First-principles data

* otherwise H-covered Si(001)-2×1, band of the Si-H stretch of SiH bonded to Ge and two Si (one mode per cell) at the reacting site after the step GeH4(g) → GeH3* + H* (at the two atoms of one dimer (bare Si and bare Ge)), 2.4 nm² cell: r2SCAN+rVV10 (remark: the product may have lower forms) mean length of the bonds involved in the stretch 1.492 Å, longitudinal Cartesian force constant between the bonded atoms 16.1 eV/Å²
* β-Si3N4(0001) with 6.0 NH2 and 6.0 NH per nm², band of the O-C stretch of CH3 bonded to O (one mode per cell) at the reacting site after the step N-H* + Hf(MeCp)2Me(OMe) → N-Hf(MeCp)2(OMe)* + CH4, 1.5 nm² cell: rev-vdW-DF2 (remark: the product may have lower forms) mean length of the bonds involved in the stretch 1.404 Å